First-principles data

* amorphous In-Ga-Zn oxide (In:Ga:Zn = 2:1:1), O atom (neighbours Ga at 1.89 Å (which has 4 O), In at 2.11 Å (6 O), Zn at 2.14 Å (4 O), In at 2.25 Å (6 O); 3.95 Å from the defect) at an O vacancy (charge +2; the missing O was bonded to 2 In, 1 Ga and 1 Zn; nearest metals Zn at 2.2 Å, Ga at 2.4 Å, In at 2.4 Å, In at 2.6 Å and Zn at 3.5 Å): LAK on r2SCAN geometries (remark: such values missed their lab check; a learned potential made the glass) ¹⁷O C_Q -2.52 MHz, asymmetry parameter η of the electric field gradient tensor 0.61
* substrate-free ZrO$_2$ film with a thickness of 8 cation layers, cut parallel to the (101) plane of the polar Pca21 crystal, polar axis c, with 1 × (O replaced by 2 Cl) on each face per 37 Å² cell, faces named by its polarization as cut: r2SCAN on r2SCAN+rVV10 geometries (remark: not checked against measurements) polymorph energy of the bulk from which the slab was cut, measured from the monoclinic (P21/c) bulk 50.0 meV per cation
* β-phase Si$_3$N$_4$ (0001) surface functionalized with fluorine at 6.0 atoms/nm² and NH at 6.0 groups/nm², etch step (*N)2(*NH)SiF + HF(g) + HF(g) → (*N)2SiF2···*NH2 + HF(g) (HF adding across the Si-N back bond (to *NH), with a second HF as the proton's relay), 1.50 nm² cell: HSE06-D3(BJ)//r2SCAN+rVV10 with a ωB97M-V cluster correction (remark: r2SCAN+rVV10 missed its lab check on barriers; a lower path may exist) E$_a$ (from the adsorbed state) 1.15 eV, transition-state energy minus the sum of the isolated reactant energies 0.49 eV, reverse barrier height measured from the adsorbed product state 0.55 eV
* silicon (001) (clean, 2x1 reconstruction), band of the bend of GeH bonded to Ge and two Si (2 modes per cell) at the reacting site after the step PH3(g) → PH2* + H* (at the two atoms of one dimer (bare Ge and bare Ge)), 2.4 nm² cell: r2SCAN+rVV10 (remark: the product may have lower forms) harmonic vibrational frequency of the band's lowest mode 548 cm-1, ν̃_harm of the band's highest-wavenumber component 573 cm-1
* zinc-blende SiC (3C, F-43m) with 3.7% P substitution on the Si sublattice (1.8×10²¹ dopants/cm³), periodic array of neutral dopants, at the undoped r2SCAN lattice, no spin-orbit coupling: TASK on r2SCAN geometries (remark: not checked against measurements) scattering potential of the dopant for conduction electrons (product of cell volume and r.m.s. matrix element, wave vector change 0.96 Å⁻¹, 0.89 eV from the band edge) 24 eV Å³
* the reaction Co(Me-amd)2* → Co(Me-amd)* + Me-amd* on Co/Si-terminated CoSi(100), Me-amd: N,N'-dimethylacetamidinate: RPBE//rev-vdW-DF2 (remark: the barrier may be far too high, as the path may not begin at the reactant's lowest pose; DFT didn't follow the whole path) transition-state energy relative to the adsorbed reactant 1.76 eV, transition-state energy relative to the gas-phase reactant -0.67 eV
* monoclinic (P21/c) ZrO2 with Gd on 3.12% of the cation sites and Nb on 3.12% of the cation sites, stress-free, one quasi-random Zr30GdNbO64 cell: r2SCAN+rVV10 (remark: not checked against measurements) Hill average of the bulk modulus, K$_H$ 163 GPa, VRH shear modulus 92 GPa
* amorphous InZnO_x (In/Zn = 2/1), In atom (neighbours O at 2.09, 2.10, 2.17, 2.22, 2.23 and 2.62 Å; nearest metal Zn at 2.97 Å; 5.44 Å from the defect) at an O vacancy (charge +1; the missing O was bonded to 2 In and 2 Zn; nearest metals In at 1.8 Å, Zn at 2.3 Å, Zn at 2.6 Å, In at 2.6 Å and Zn at 3.3 Å): HSE06 on r2SCAN geometries (remark: not checked against measurements; a learned potential made the glass; it may ionize in a larger cell; this method's Ga and In couplings were 30 to 70% too small in two measured radicals; the isotropic part lacks core polarization; this form is never the stable one in HSE06) Fermi contact term for ¹¹⁵In 58.4 MHz, ¹¹⁵In HFCC (smallest-magnitude principal component) 57.3 MHz, ¹¹⁵In HFCC (intermediate-magnitude principal component) 57.4 MHz, largest-magnitude principal value of the ¹¹⁵In hyperfine tensor 60.3 MHz
* gas-phase reaction Ge2H6 + HF → GeH2(GeH3)F + H2: ωB97M(2)//PBE0-D3(BJ) ΔH_298K for the reaction -35.9 kJ/mol
* monoclinic HfO2 in P21/c, Ti on Hf's site next to interstitial N, charge -1, at a 3-fold site of O, C1 symmetry, local vibrational mode: the only one, mainly a stretch of O-N: PBEsol at r2SCAN's lattice (remark: its lab check passed, but had no case like this; the structure may be metastable in r2SCAN) mode frequency (harmonic) 952 cm-1
* gaseous Si(nBu)F2, name: butyldifluorosilicon: B2GP-PLYP-D3(BJ)//ωB97X-D3(BJ) (remark: not checked against measurements) vertical IP 8.48 eV, adiabatic IP 6.98 eV, vertical electron affinity 0.84 eV, vertical detachment energy of the anion 2.15 eV
* amorphous InGaZnO4, Zn atom (bonded to 5 O; 2.42 Å from the defect) at an O vacancy (charge +2; the missing O was bonded to 1 In and 3 Zn; nearest metals Zn at 2.0 Å, In at 2.2 Å, Zn at 2.4 Å, Zn at 2.7 Å and Zn at 3.3 Å): LAK on r2SCAN geometries (remark: such values missed their lab check; a learned potential made the glass; includes a lasting rearrangement of the glass) ⁶⁷Zn quadrupolar coupling constant C_Q -22.9 MHz